According to r²SCAN+rVV10, PtSeS (P21/m) has a ΔH_f of -0.43 eV per atom.